DFT results

Calculations on Ag2LiS3SbSe [Pmn21] with r2SCAN meta-GGA yield a ρ of 4.44 g/cm3, an energy relative to the most stable decomposition products of 27 meV/atom and an E_coh of 3.09 eV/atom. Calculations on Cr3S8Sn [R-3m] with r2SCAN meta-GGA yield an atomic volume of 19.9 Å^3/atom.